DFT results

crystal	space group	case	functional	result
La2Ru2GeSi	No. 99	aluminum substituting for silicon (AlSi), substitution level 1/4	DFT-PBEsol	DOS within ~0.4 eV of E_F 0.721 states/eV per atom
Hf2CSi	P63/mmc	(11-20) surface, 4.9 Å film	DFT-r2SCAN	mean nearest-neighbour distance 2.238 Å; vertical distance between the film's topmost and bottommost nuclei 3.240 Å; shortest interatomic distance 2.111 Å
NbMo intermetallic	No. 227	(311) facet, 7.7 Å thick	HISS	calculated energy gap 0.0 eV
Pd12AuSn3 intermetallic	No. 123	-	rMS-RPBEl	DOS within ~0.4 eV of E_F 0.736 states/eV per atom